Computed values

Formula  Symmetry  Case  Functional  Remark  Result
SnW2MoS8  P-6m2  Ta at the Mo position, 1 of 4 replaced  r2SCAN+D3(BJ)  -  theoretical gap between filled and empty levels 0.000 eV
InGaAsSb  Pmn21  neutral As vacancy defect, 32-atom simulation cell  DFT-r2SCAN  -  theoretical gap between filled and empty levels 0.000 eV
Si4GeSn3  Amm2  neutral Si vacancy defect (site 1 of 3), 32-atom simulation cell  DFT-PBEsol  -  theoretical gap between filled and empty levels 0.000 eV
In6AlN7  R3m  Sn at the Al position, 1 of 4 replaced  r2SCAN+D3(BJ)  -  theoretical gap between filled and empty levels 0.000 eV
platinum ditelluride  Pa-3  neutral Pt vacancy defect, 24-atom simulation cell  PBE0  -  theoretical gap between filled and empty levels 0.000 eV
Mg3Cd3STe5  P3m1  Ga at the Cd position (next to 3 S and 1 Te), 1 of 12 replaced  DFT-HSE06  -  theoretical gap between filled and empty levels 0.000 eV
K3Cd3OCl8  P1  middle pair  DD-r2SCANH  -  theoretical gap between filled and empty levels 4.361 eV; net spin moment of the cell 2 μB; largest spin moment on one atom 0.901 μB
ZrTiGe4O12  C2  neutral Ge vacancy (site 1 of 2), 36-atom cell  vdW-DF  -  theoretical gap between filled and empty levels 0.711 eV
tribarium tungstate  P21/c  N at the O position (site 1 of 3), 8.33% N doping  DFT-PBEsol  -  theoretical gap between filled and empty levels 0.823 eV
Sn3Ge7Si6  R3m  -  DFT-PBEsol  doubtful: it relaxed to a cell whose proportions differ from the given one's by over 8%  theoretical gap between filled and empty levels 0.000 eV
TlCuS  P4/nmm  N at the S position, 1 of 8 replaced  optB88-vdW  -  theoretical gap between filled and empty levels 0.000 eV
In2GaPAs2  P3m1  Pb at the In position (site 3 of 4), 1 of 12 replaced  DFT-HSE06  -  theoretical gap between filled and empty levels 0.000 eV
GaGeSe  R-3m  neutral Ga antisite on the Ge site, 24-atom simulation cell  vdW-DF3-opt1  -  theoretical gap between filled and empty levels 0.000 eV
InGa3As3Sb  Pm  neutral Sb antisite on the As site (next to 3 Ga and 1 In), 32-atom simulation cell  SCAN  -  theoretical gap between filled and empty levels 0.000 eV
Mo4SSe5Te2  P1  neutral Se vacancy defect (site 5 of 5), 24-atom simulation cell  optB86b-vdW  -  theoretical gap between filled and empty levels 0.021 eV
La2W2O9  P-1  Ge substituting for W (5-fold site), 1 in 4  DSH  -  theoretical gap between filled and empty levels 3.392 eV; net spin moment of the cell 2 μB; largest spin moment on one atom 0.717 μB